First-principles data

* Y8GeP3Te4 [R-3m], neutral Y interstitial, 32-atom cell, from the pure elements: HSE (remark: doubtful: it includes the strain energy of another functional's geometry) defect formation energy 4.4 eV
* K-Na-Bi compound K3Na3Bi2 [No. 8]: GGA-PBEsol lattice constant a 9.726 Å, lattice parameter b 5.624 Å, lattice constant c 10.75 Å, crystal density 3.413 g/cm3, mean NN distance 3.375 Å, mean bond length at the Bi site for 11-fold coordination 3.558 Å